First-principles data

Q: What does PBEsol on HSE06 geometries give for W on Ga's site with added H (charge +4; 6.7 Å into the amorphous InGaZnO4 from the interface; nearest its centre are O at 1.0 Å, H at 1.9 Å and W at 1.9 Å) in a stack of a-Al2O3-coated a-InGaZnO4 (remark: atoms' shifts narrowly missed their lab check; one small model of the interface; includes a wider rearrangement of the stack)?
A: The O 1s ΔBE due to the defect (initial state, single atom, r = 1.0 Å from the defect centre) is -0.09 eV, the O 1s ΔBE due to the defect (initial state, single atom, r = 1.9 Å from the defect centre) is 0.99 eV, the Zn 2p ΔBE due to the defect (initial state, single atom, r = 2.5 Å from the defect centre) is 0.87 eV, the O 1s ΔBE due to the defect (initial state, single atom, r = 2.6 Å from the defect centre) is 0.80 eV, the In 3d ΔBE due to the defect (initial state, single atom, r = 2.7 Å from the defect centre) is 0.36 eV and the O 1s ΔBE due to the defect (initial state, single atom, r = 2.7 Å from the defect centre) is 0.57 eV.

Task: estimate the r2SCAN+rVV10 result for the band of the symmetric Si-C stretch of CH3 bonded to Si (one mode per cell) at the reacting site after the step SiMe3(NMe2) → SiMe3* + NMe2* on Mo(110), with half a layer of O in threefold hollows (2×1) (1.1 nm² cell) (remark: not checked against measurements; the product may have lower forms).
Answer: infrared intensity I_⊥ (per cell, field perpendicular to the surface plane) 0.3 km/mol